interphase-boundary diffusion of Ni along coincidence-matched Rh(111)/Al-terminated α-Al$_{2}$O$_{3}$(0001), 3:1 coincidence cell, rotation angle 30°, Al$_{2}$O$_{3}$ strained by -2.2% and -2.2% | r2SCAN (remark: this method missed its lab check; an idealized interface; the cell's two interfaces act on each other across the thin layer) | activation energy Q for diffusion parallel to [-101], incl. any defect formation: 2.52 eV | activation energy Q for diffusion parallel to [1-21], incl. any defect formation: 2.52 eV | activation energy in the easiest direction minus the bulk value: -0.92 eV | activation energy of the triple product sδD_gb minus that of bulk diffusion (easiest direction): -1.17 eV
aqueous reaction HF + H12Si6 (SMILES [SiH2]1[SiH2][SiH2][SiH2][SiH2][SiH2]1) → SiH2F(SiH2SiH2SiH2SiH2SiH3), undissociated solutes at 1 mol L⁻¹ in pure water, no explicit solvent molecules | ωB97M-V/C-PCM//B3LYP-D4 (remark: checked against only a few measurements) | free-energy change ΔG from reactants to products at 25 °C: -70.9 kJ/mol
m-hafnia, Tc-for-Hf substitution, q = -1, S = 1, approximate C1 symmetry | DD-PBE0 on HSE06 geometries | summed spin population Σρ(Hf): 0.02 electrons | summed spin population Σρ(O): 0.29 electrons | summed spin population Σρ(Tc): 1.69 electrons
a-Al$_{2}$O$_{3}$ on a-InGaZn$_{4}$O$_{7}$, interstitial H (charge +1; 6.9 Å into the amorphous InGaZn4O7 from the interface; nearest its centre are H at 0.0 Å, O at 1.0 Å and O at 2.1 Å) in a stack | PBEsol on HSE06 geometries (remark: atoms' shifts narrowly missed their lab check; one small model of the interface; atoms move off their sites) | defect-induced Zn 2p BE shift in the initial-state approximation (one atom, 2.9 Å from the defect center): 0.82 eV | defect-induced Zn 2p BE shift in the initial-state approximation (one atom, 3.1 Å from the defect center): 0.12 eV | defect-induced In 3d BE shift in the initial-state approximation (one atom, 3.3 Å from the defect center): 0.18 eV | defect-induced Zn 2p BE shift in the initial-state approximation (one atom, 3.4 Å from the defect center): 0.22 eV